DFT results

tetragonal CuHg₂AlSe₄ [I-4] | HSE06+D3 | calculated band gap: 0.99 eV
NaLaTi3Bi5 [C2/m] | r2SCAN+rVV10 | D_calc: 8.51 g cm⁻³ | signed distance to the hull of all other phases (positive above): 13 meV per atom | cohesive energy per atom: 3.80 eV/atom | density of states at the Fermi level: 0.59 per eV per atom
tetragonal ordered Cd₀.₅Zn₀.₅Te [I-42d] | HSE06 | calculated band gap: 1.79 eV
tetragonal AuGaSe₂ [I-42d] | r2SCAN+rVV10 | D_calc: 7.29 g cm⁻³ | signed distance to the hull of all other phases (positive above): 107 meV per atom | cohesive energy per atom: 3.41 eV/atom | density of states at the Fermi level: 0.00 per eV per atom
tetragonal Bi₄Au₂O₉ [P-42₁c], (102)-oriented surface | r2SCAN | surface energy: 0.38 J/m2
monoclinic ZrSnO₄ [P2/c] | HSE06 | calculated band gap: 5.25 eV
trigonal BaZnO₂ [P3₁21], ion: O, by: vacancy, directions: 3 | a learned potential (on structures that it relaxed and DFT didn't) | activation energy for oxygen migration in all three dimensions by the vacancy mechanism, from a machine-learned interatomic potential: 0.88 eV
RhTl [Pm-3m], (110) surface | RPBE | OH adsorption energy (RPBE): 0.72 eV
tetragonal LiGa₂AsS₂ [I-4m2] | r2SCAN+rVV10 | incompressibility: 56 GPa
orthorhombic Hf₂Zr₄AgHg [Pmmm], (101)-oriented surface | r2SCAN+rVV10 | surface energy: 2.17 J/m2
hexagonal Zr₃₅N₃₆ [P-6m2] | r2SCAN | modulus of rigidity (G): 163 GPa | Young's modulus: 402 GPa
Co2FeAl [Fm-3m], (331) surface | r2SCAN | surface energy: 2.79 J/m2